Computed values

Within r2SCAN, LiLuOF₂ (Cmcm, no. 63) is found to have a heat of formation of -3.69 eV per atom.
NaSnTe₂ (R3̄m, no. 166) was studied in PBE, where its heat of formation equals -0.49 eV per atom.
Within PBE, RbAgCd₄As₂ (R3̄m, no. 166) is found to have a heat of formation of -0.20 eV per atom.
Within PBEsol, Sr2InGe2 (P4/mbm) is found to have a heat of formation of -0.55 eV per atom.